Task: estimate the r2SCAN result for ZnPb₃SSe₃ in Amm2.
Answer: harmonic mean of the directional hole effective masses 0.436 m_e